TiSn2O6 [P-31m] by r2SCAN -> calculated energy gap 2.7 eV
Ca4S3Se [P4/mmm], at 0.5 GPa by HSE06 -> calculated energy gap 3.2 eV
2H-SiC [P6₃mc], +1.5% shear deformation between [11̄00] and [112̄0] by TM -> calculated energy gap 2.1 eV [experiment: unstrained SiC (2H, P63mc): band gap 3.2 eV]
η-AuSn₄ [Ccce], uniaxial strain ∥ [100]: -3% by LDA -> calculated energy gap 0.0 eV
CaTaP₂ [R3̄m] by LDA -> calculated energy gap 0.0 eV
KNa₂ZnH₅ [Immm] by B3PW91 -> calculated energy gap 2.3 eV
BaPtNiAs₂ [I4̄m2] by HSE06 -> calculated energy gap 0.0 eV
BaAuGaGe₂ [I4̄m2] by r2SCAN+SOC -> calculated energy gap 0.0 eV
Na2Pt2P2S7O [Cm] by r2SCAN -> calculated energy gap 1.8 eV
Ni₃Zn [Pm3̄m] by LDA -> calculated energy gap 0.0 eV
Na₂YKI₅Br [P1] by revM06 -> calculated energy gap 6.2 eV
TiPt₂Se₅Te [Cm], at a pressure of 1.5 GPa by rVV10 -> calculated energy gap 0.0 eV